{"compound": "Ca-doped m-ZrO2 (P21/c), 3.12 cat% Ca, with 1.56% compensating O vacancies", "system": "on a (111) polar-phase template at +2% epitaxial strain, in its own energetically favored orientation, one Zr31CaO63 quasirandom configuration", "method": "r2SCAN+rVV10", "mean Bader charge on Ca atoms [e]": 1.57, "mean Bader charge on Zr atoms [e]": 2.68, "mean Bader charge on O atoms [e]": -1.34}